First-principles data

According to r2SCAN, Al(In) in CuAu-ordered copper indium sulfide [P4̄m2] (site fraction 1/8) has a lattice constant a of 3.905 Å, a lattice constant c of 5.465 Å, a mean distance from the doped site to its 4 nearest neighbours of 2.286 Å and a change in volume per atom of -1.817 %.
At the SevenNet-0 (machine-learned potential) level, TiW₂NbO₈ (100) [Cmmm] (thickness t = 10.1 Å) shows a surface energy of 0.87 J/m2.
According to r2SCAN, neutral Va(Se) (site 3 of 6) in HgZn₅Se₆ [P1] (24 atoms/cell) has a mean outward shift of the defect site's first shell of neighbours of -0.185 Å and a largest shift of a host atom of 0.813 Å.
At the MS-B86bl level, YbNi2Ge2 [I4/mmm] shows a density of states within about 0.4 eV of the Fermi level of 0.632 states/eV per atom.
According to HSE06+D3, a two-dimensional crystal of CuP₂BiSe₆ [R3̄] (1L) has a cleavage energy of 0.23 J/m2.
According to r2SCAN, neutral Va(Ga) (site 2 of 2) in GaAlBP₃ [Cm] (36-atom cell, chemical potentials of the pure elements) has a defect formation energy of 4.37 eV.
Experiment gives ZnN6 (phase not stated) a formation enthalpy of 52 kcal/mol (298.15 K). At the optPBE-vdW level, ZnN₆ [C2] (remark: doubtful: it includes the strain energy of another functional's geometry) shows an energy of formation of 0.36 eV/atom.
According to HSE06, MgZnTe₂ (110) [I4̄2d] (thickness t = 20.0 Å) has an ionization energy of 6.02 eV.